Computed values

| Crystal | Symmetry | Case | Method | Remark | Surface energy [J m⁻²] |
|---|---|---|---|---|---|
| tetragonal AgCu₂GeTe₄ (213) | I4̄2m | - | r2SCAN+rVV10 | - | 0.56 |
| triclinic Pt₁₃B₂ (1̄12) | P1̄ | - | r2SCAN | - | 1.29 |
| tetragonal Fe₅GaAl₄ (105) | P4/mmm | - | r2SCAN | - | 1.56 |
| tetragonal La₁₆TiPd₁₅Sb₃₂ (101) | I4̄2m | - | r2SCAN+rVV10 | - | 1.03 |
| Hf2ZrN | Cmmm | (110) surface | r2SCAN | - | 2.18 |
| orthorhombic TaSi (110) | Immm | - | r2SCAN | - | 2.03 |
| C15 HfNi₂ (210) | - | spin-paired calculation | PBEsol | - | 2.47 |
| rhombohedral Pd₄Zn (011̄2) | R3̄m | - | r2SCAN+rVV10 | - | 1.88 |
| hexagonal Ti₆ZnSn (0001) | P6̄m2 | - | r2SCAN | - | 1.68 |
| trigonal ScTi₂N₂ (011̄3) | P3̄m1 | - | r2SCAN+rVV10 | - | 2.00 |
| Mg16OS15 | I-43m | (321) surface | r2SCAN | - | 0.94 |
| cubic Mg₄Rh₇As₆ (100) | Im3̄m | - | r2SCAN | - | 1.42 |
| trigonal LaAlTeO₆ (101̄1) | P3̄1c | - | r2SCAN | may be polar | 1.36 |
| CuGe2Sb3 | Cc | (001) surface | r2SCAN | - | 0.56 |
| orthorhombic Hf₃Rh₄Si₄ (121) | Immm | - | r2SCAN | - | 1.81 |
| hexagonal Mg₄Pt₂GaSi (0001) | P6̄m2 | - | r2SCAN+rVV10 | - | 1.05 |